crystal	space group	system	functional	remark	³⁵Cl quadrupole coupling constant [MHz]	asymmetry parameter η
monoclinic ZrO2	P21/c	Cl on O's site next to Ta on Zr's site, charge -1, spin 1/2, on the O site with 3 Zr at a mean 2.09 Å, about C1 symmetry, nucleus: Cl with 1 Ta at 2.39 Å, 2 Zr at 2.45 to 2.60 Å and 3 O at 2.62 to 2.73 Å, part of the defect, 2.39 Å from the atom with the most spin	HSE06 hybrid DFT	this charge is never the stable one; the sign means little, as η is near 1	12.1	0.90